Crystal	Case	Functional	Remark	Interatomic distance from the attacked Mg center to the leaving-group O [Å]	Mg···F separation of the attacked centre and the guest molecule's F [Å]	F(molecule)–H(transferred) distance [Å]	Distance d(O–H) between the leaving and transferred atoms [Å]
a-MgSiO3	reaction Mg-O + HF → Mg-F + H-O of one molecule with one Mg-O bond, at one 2.35 Å bond picked as typical, with the attacked Mg bonded to 6 O, and the leaving O to 1 Si and 3 Mg at angles of 79°, 113° and 126° to the bond, in the product	r2SCAN+rVV10	a learned potential made the glass; other bonds change too; the molecule falls apart with no barrier	3.17	2.01	3.33	0.97